When LiPtGa2 (Fm-3m) is calculated with r2SCAN, the calculated density is 9.98 g/cm^3, the E_hull (compound itself excluded from the hull) is 14 meV atom⁻¹, the energy of cohesion is 3.89 eV atom⁻¹ and the density of states at the Fermi level is 0.21 per eV per atom.

We ran r2SCAN+rVV10 on Bi4Cs2Se7 (P21/m) and found that its calculated density is 6.39 g/cm^3, its E_hull (compound itself excluded from the hull) is -4 meV atom⁻¹ and its energy of cohesion is 3.12 eV atom⁻¹.

When Mn3YBa2O8 (P4/mmm) is calculated with r2SCAN, the compression modulus is 148 GPa.

We ran r2SCAN on IrFe (P-6m2) and found that its max. atomic moment is 2.97 μB, its saturation magnetisation μ_0M_s is 0.00 T, its absolute spin polarisation at the Fermi level is 0.00 % and its min(E_non-FM) − EFM is -216 meV per magnetic atom.

When Au3Pd5 (Cmmm) is calculated with r2SCAN, the calculated density is 14.69 g/cm^3, the E_hull (compound itself excluded from the hull) is 10 meV atom⁻¹, the energy of cohesion is 3.92 eV atom⁻¹ and the density of states at the Fermi level is 1.01 per eV per atom.

When InAl3As4 (P-43m) is calculated with r2SCAN, the net spin moment is 0.00 μB per atom.

When CuRh2Zr (P4/mmm) is calculated with r2SCAN+rVV10, the plasma frequency ωp along a is 4.62 eV, the plasma frequency ωp along b is 4.62 eV, the intraband plasma frequency for c-axis polarisation is 3.75 eV and the largest principal plasma frequency is 4.62 eV.

We ran r2SCAN+rVV10 on CdPd2Sm2 (P4/mbm) and found that its elongation ratio of the Wulff shape is 1, its flatness of the equilibrium crystal habit is 1.02, its largest {hkl} Wulff area fraction is 37 %, its surface energy weighted by Wulff facet area fractions is 1.30 J/m², its formation energy ΔEf for a 5 nm crystallite is -0.575 eV atom⁻¹ and its Wulff shape sphericity Ψ is 0.96.